| crystal | space group | system | theory | wavenumber of the lowest-lying optical phonon at the Brillouin zone centre (negative if imaginary) [cm⁻¹] |
|---|---|---|---|---|
| wurtzite GaAs | P63mc | - | DFT-r2SCAN | 60.33 |
| orthorhombic GaAlPSb | Pmm2, orthorhombic | +2% equibiaxial strain in (010), other strain components zero | DFT-PBEsol | 76.75 |